| formula | symmetry | functional | remark | density of states within about 0.2 eV of the Fermi level [states/eV per atom] |
|---|---|---|---|---|
| Hf1 S4 Sn1 | #12 | rev-vdW-DF2 | doubtful | 0.124 |